crystal & symmetry & case & method & result \\
\hline
Zn2HfGeO6 & R3 & - & SevenNet-0 (machine-learned potential) & volume 11 Å³ per atom \\
AlCu$_{3}$ & P3m1, trigonal & (11-20) facet, 4.0 Å film & rev-vdW-DF2 & work function 4.8 eV \\